DFT results

With DFT (r2SCAN), we obtain for the sulfur-titanium pair (SO–TiHf) in monoclinic hafnium oxide (remark: S_O–Ti_Hf(+6) may not be converged; the host may rearrange around S_O–Ti_Hf(+6); the host may rearrange around S_O(+6); S_O(+6) may not be converged) an association energy (positive means attraction) for S_O[+6] + Ti_Hf[0] → (S_O-Ti_Hf)[+6] of 1.12 eV.
With PBE0, we obtain for the lanthanum-vacancy pair (LaAl–VAl) in sapphire (alumina) (remark: La_Al–v_Al(0) can rearrange into a lower defect; the host may rearrange around La_Al–v_Al(0); La_Al–v_Al can rearrange into a lower defect; v_Al can rearrange into a lower defect) an association energy (positive means attraction) for La_Al[0] + V_Al[0] → (La_Al-V_Al)[0] of 2.55 eV.
With hybrid DFT (HSE06), we obtain for the aluminum-boron pair (AlSi–BSi) in alpha-quartz silica (P3221, No. 154) an association energy (positive means attraction) for EF = Ev + Eg/2 of -1.12 eV and an association energy (positive means attraction) for n-type limit, EF = Ec of -1.12 eV.
Calculations on the chlorine-titanium pair (ClO–TiGa) in β-gallium oxide with DFT (r2SCAN) yield an association energy (positive means attraction) for Cl_O[+1] + Ti_Ga[+1] → (Cl_O-Ti_Ga)[+2] of -0.64 eV and an association energy (positive means attraction) for Cl_O[+1] + Ti_Ga[0] → (Cl_O-Ti_Ga)[+1] of -0.02 eV.
Calculations on the aluminum-fluorine pair (AlSi–FC) in 4H-silicon carbide with hybrid DFT (HSE06) yield an association energy (positive means attraction) for p-type limit, EF = Ev of 2.03 eV, an association energy (positive means attraction) for EF = Ev + Eg/2 of 1.47 eV, an association energy (positive means attraction) for n-type limit, EF = Ec of 1.07 eV and an association energy (positive means attraction) for neutral defects of 4.17 eV.
With hybrid DFT (HSE06), we obtain for the nitrogen-nitrogen pair (N_i–N_i) in GaN (gallium nitride) an association energy (positive means attraction) for N_i[+1] + N_i[+1] → (N_i-N_i)[+2] of 1.76 eV, an association energy (positive means attraction) for N_i[0] + N_i[+1] → (N_i-N_i)[+1] of 1.97 eV and an association energy (positive means attraction) for N_i[0] + N_i[0] → (N_i-N_i)[0] of 1.65 eV.
Calculations on the magnesium-hydrogen pair (Mg_Hf–H_i) in monoclinic ordered Hf0.5Zr0.5O2 (Pc, No. 7) (ordered mixed crystal) with hybrid DFT (HSE06) yield an association energy (positive means attraction) for Mg_Hf[-2] + H_i[+1] → (Mg_Hf-H_i)[-1] of 0.79 eV and an association energy (positive means attraction) for Mg_Hf[-2] + H_i[-1] → (Mg_Hf-H_i)[-3] of -0.05 eV.
Calculations on the nitrogen-tantalum pair (NO–TaZr) in m-zirconia with DFT (r2SCAN) (remark: N_O–Ta_Zr(+6) may not be converged) yield an association energy (positive means attraction) for N_O[+5] + Ta_Zr[+1] → (N_O-Ta_Zr)[+6] of -1.09 eV.